{"compound": "pristine Si(100) in the p(2×2) buckled-dimer reconstruction after an uptake of 5.1 HBr nm⁻²", "system": "recoil ejection of Br from the surface, PKA: outermost Br with 1 Br–Si bond to the surface, E_PKA = 5.062 eV, direction: outward normal, cell: 1.18 nm², temperature: 0 K, one trajectory", "method": "r2SCAN molecular dynamics", "atomic-sphere magnetic moment of the Br at t = 16.19 fs [μB]": 0.00, "atomic-sphere magnetic moment of the Br at t = 33.79 fs [μB]": 0.00, "atomic-sphere magnetic moment of the Br at t = 53.59 fs [μB]": 0.00, "atomic-sphere magnetic moment of the Br at t = 79.99 fs [μB]": 0.00, "atomic-sphere magnetic moment of the Br at t = 112.99 fs [μB]": 0.41}